Relaxed structures from a DFT study of cleavage through a sheet of In on Cu sites in the (111) plane of Cu (Fm-3m); 18.09 In per nm² or 1 per primitive cell of the plane, neutral cell, cut between atomic planes 2.06 Å apart

They can include metastable forms, forms that only their symmetry keeps from distorting, and reference structures, such as a clean host or a free molecule. Many lattices were held, and may come from another functional. Learned potentials proposed many of the starting structures, and made any amorphous part.

A slab (6 Cu and 1 In atoms), relaxed in r2SCAN with the first atom held:
7
Lattice="2.5267 0 0 1.2634 2.1882 0 0 0 24.9" pbc="T T F"
Cu 1.261 0.728 12.439
Cu 1.261 0.728 6.285
Cu 2.524 1.458 8.331
Cu 3.787 2.187 10.38
Cu 2.524 1.458 14.493
Cu 3.787 2.187 16.557
In 1.261 0.728 19.035

A periodic cell of the crystal with a sheet of the guest (6 Cu and 1 In atoms), relaxed in r2SCAN with its height free:
7
Lattice="2.5267 0 0 1.2634 2.1882 0 -1.2634 0.7294 15.4282" pbc="T T T"
Cu 1.263 0.729 1.463
Cu 2.527 1.459 3.519
Cu 1.263 2.188 5.578
Cu 1.263 0.729 7.646
Cu 0 1.459 9.705
Cu 1.263 2.188 11.761
In 1.263 0.729 14.326
